DFT results

r2SCAN+rVV10 predicts that Mg substituting for Al at the coincidence interface of Al-terminated θ-CuAl2(001) with two sheets of graphene (substituting on the most open Al site, one solute atom per 1.08 nm², matched at 3:20 surface cells, rotated by 15°, graphene strained by 3.5% and -0.4%) (remark: not checked against measurements; an idealized interface, with no sites tried inside the graphene) has a segregation energy from a substitutional site in bulk CuAl2 (negative if bound) of -0.40 eV.
r²SCAN predicts that Zr on the Al site at the (112)[1-10] symmetric tilt grain boundary in θ-CuAl2 (areal solute density 1/0.83 nm⁻²) (remark: not checked against measurements) has a segregation energy from a substitutional site in bulk CuAl2 (negative if bound) (most stable site) of -0.30 eV.
PBEsol predicts that Ag_Cu at the θ-CuAl2(001)/TiN(001) CSL interface with Al termination of the θ-CuAl2 (solute coverage 1 atom per 0.72 nm², 1:4 coincidence cell, 0° rotation, TiN strained 0.3% and 0.3%) (remark: not checked against measurements; an idealized interface, with no sites tried inside the TiN) has a segregation energy from a substitutional site in bulk CuAl2 (negative if bound) (most stable site) of -0.22 eV.
r²SCAN predicts that Ti on the Al site at the CSL interface between Al-terminated θ-CuAl2(001) and O-terminated α-quartz SiO2(0001) (solute coverage 1 atom per 1.08 nm², 3:5 coincidence cell, 15° rotation, SiO2 strained 3.5% and -0.4%) (remark: not checked against measurements; an idealized interface, with no sites tried inside the SiO2; the partner has distorted) has a segregation energy from a substitutional site in bulk CuAl2 (negative if bound) (most stable site) of -0.16 eV.